DFT results

Calculations on RbK₆Li₅Ba₅Zn₆GeF₃₆ in Cm with r²SCAN0 yield a computed energy gap of 6.6 eV.
Calculations on Y₂SiS in R-3m with HSE06 yield a computed energy gap of 0.0 eV.
With r²SCAN+rVV10, we obtain for Cs₂HfI₄Br₂ in C2/m a density of 5.06 g/cc and a cohesive energy E_c of 3.50 eV/atom.
With r²SCAN+D4, we obtain for Fr₂Li₁₁Bi₃Te₂ in R3m a volume of 30 A^3/atom.
Calculations on Y₇NbSn₁₆ in P-1 with r²SCAN yield a total magnetic moment per atom of 0.0 Bohr magnetons per atom.
With r²SCAN+rVV10, we obtain for NaTi5O4 in R3m a shear modulus of 120 GPa and an elastic modulus (E) of 292 GPa.
With r²SCAN, we obtain for CaNb₂Se₄ in Pbcn a formation energy of -1.4 eV/atom.
Calculations on V₂MoO₈ in Pmn2₁ with r²SCAN+U yield a total magnetic moment per atom of 0.0 Bohr magnetons per atom.
Calculations on Rb₃Ta₂As₄O₁₂I in R-3 with HSE06 yield a computed energy gap of 4.3 eV.
Calculations on RbSiF₅ in Cm with r²SCAN+rVV10 yield a formation energy of -3.4 eV/atom.
With r²SCAN, we obtain for the (001) surface of ScVGe in P4/nmm (remark: on (001), next to Sc) a CH₄ dissociation barrier starting from the gas-phase molecule at the r2SCAN level of 1.06 eV, a dissociation barrier of adsorbed CH₄ (r2SCAN) of 1.21 eV, a r2SCAN transition-state energy for CH₄ dissociation of 1.06 eV and an E_FS(CH₄ dissociation, adjacent fragments, r²SCAN) of 0.10 eV.
With r²SCAN, we obtain for Sr2ZrTiN4 in P4mm a formation energy of -1.6 eV/atom.
Calculations on Gd₂LuTiO₅N in Cmc2₁ with HSE06 yield a computed energy gap of 4.2 eV.
With r²SCAN, we obtain for Pd4PtZnI in P4/mmm a shear modulus of 33 GPa and an elastic modulus (E) of 90 GPa.
With r²SCAN, we obtain for the (001) facet of HfTi₂O₆ in C2/m (on: cation) a ΔE_ads(H₂O) at a metal/metalloid cation site of -0.85 eV, a ΔE_ads(NH₃) at a metal/metalloid cation site of -1.11 eV and an E_ads(H₂O) − E_ads(NH₃) on a metal or metalloid ion of 0.25 eV.
Calculations on Ti₂Sb₃S₄ in P2₁/m with r²SCAN+D4 yield a total magnetic moment per atom of 0.0 Bohr magnetons per atom.
Calculations on Ba2GaVN4 in Cmc21 with r²SCAN yield a total magnetic moment per atom of 0.0 Bohr magnetons per atom.
With r²SCAN, we obtain for wadeite-type Rb₂TiSi₃O₉ a computed energy gap of 3.8 eV.
With r²SCAN+U+rVV10, with faces that a learned potential relaxed and DFT didn't, we obtain for CsCu3O4 in P4/mmm an energy of formation of a 5 nm nanocrystal based on surface slabs optimised with an ML potential instead of DFT of -0.809 eV/atom.
With r²SCAN, we obtain for TlAgI2 in I4/mcm a formation energy of -0.5 eV/atom.
Calculations on Li₂CdGeO₄ in I-42m (face: (0 0 1)) with r²SCAN yield a mean specific surface energy of the Wulff polyhedron of 1.01 J/m^2, a Wulff area ratio A_{hkl}/A_total for the dominant form of 68 %, a Wulff shape flatness of 1.15, a degree of elongation of the equilibrium particle shape of 1, a particle sphericity from the Wulff construction of 0.92 and a formation energy of a 5-nanometer particle of -1.825 eV/atom.
Calculations on PtIn in C2/m with r²SCAN yield a shear modulus of 48 GPa and an elastic modulus (E) of 130 GPa.
Calculations on KGaPo2 in I4/mcm with r²SCAN yield a volume of 35 A^3/atom.
With r²SCAN+rVV10, we obtain for Li₃GaGeSe₅ in Cc a density of 3.97 g/cc, an energy above the lowest-energy combination of other phases of 7 meV atom⁻¹ and a cohesive energy E_c of 3.48 eV/atom.